Calculated properties

- GaAl₂P₂Sb (I4̄m2), at a pressure of 2 GPa: PBEsol on HSE06 bands + SOC isotropically averaged electron mobility μe at room temperature 437.4 cm²/Vs, electron mobility in the ab plane at room temperature 594.5 cm²/Vs, electron mobility (∥ c, 300 K) 123.4 cm²/Vs, 300 K hole mobility μp, avg. over crystal directions 663.9 cm²/Vs, 300 K ab-plane hole mobility μh 801.5 cm²/Vs, μh (∥ c, 300 K) 388.8 cm²/Vs
- Al₄P₂AsSb (P3m1): HSE06 enthalpy of formation -0.53 eV/atom